crystal; method; remark; result
a single Cu adatom at an A step (with a square microfacet), with Ti in every second site of its edge, of Cu(111); transition-state theory on r2SCAN+rVV10 with PBEsol's prefactor; "this method missed its lab check on barriers; the added element's arrangement is assumed; only a scale, as the barrier is under 3 kT"; "hop frequency per pathway on the terrace at 25 °C 3.7e+11 s⁻¹; hop frequency per pathway on the terrace at 100 °C 5.2e+11 s⁻¹; hop frequency per pathway on the terrace at 250 °C 7.6e+11 s⁻¹; hop frequency per pathway on the terrace at 400 °C 9.5e+11 s⁻¹"
isolated Cu(ads) at step B (triangular microfacet) of Rh(111); transition-state theory on RPBE with PBEsol's prefactor; "the same calculation in r2SCAN+rVV10 missed its lab check on barriers; only a scale, as the barrier is under 3 kT"; "hop frequency per pathway on the terrace at 250 °C 1.8e+11 s⁻¹; hop frequency per pathway on the terrace at 400 °C 3e+11 s⁻¹"
a single Ir adatom at an A step (with a square microfacet), with Mg in every second site of its edge, of Ir(111); transition-state theory on PBEsol with r2SCAN+rVV10's prefactor; "the same calculation in r2SCAN+rVV10 missed its lab check on barriers; the adatom is metastable, as it's lower once it enters or rearranges the surface; the added element's arrangement is assumed"; "hop frequency per pathway on the terrace at 25 °C 790 s⁻¹; hop frequency per pathway on the terrace at 100 °C 65000 s⁻¹; hop frequency per pathway on the terrace at 250 °C 9.9e+06 s⁻¹; hop frequency per pathway on the terrace at 400 °C 1.6e+08 s⁻¹"
a single Rh adatom at a B step (with a triangular microfacet) of Ru(0001); transition-state theory on PBEsol; the same calculation in r2SCAN+rVV10 missed its lab check on barriers; "hop frequency per pathway on the terrace at 25 °C 22000 s⁻¹; hop frequency per pathway on the terrace at 100 °C 970000 s⁻¹; hop frequency per pathway on the terrace at 250 °C 7.3e+07 s⁻¹; hop frequency per pathway on the terrace at 400 °C 8.1e+08 s⁻¹"